DFT results

crystal  space group  theory  result
Co4S5  I-4, No. 82  DFT-r2SCAN  calculated bandgap energy 0.00 eV
CdMnWI7  C2, No. 5  r2SCAN+U+rVV10  min(E_non-FM) − EFM -83 meV per magnetic atom
Ta3O4  P-31m, No. 162  DFT-r2SCAN  mean atomic volume 12.7 Å^3/atom
Mn3CrS4  Pmn2_1, No. 31  DFT-r2SCAN  mean atomic volume 21.1 Å^3/atom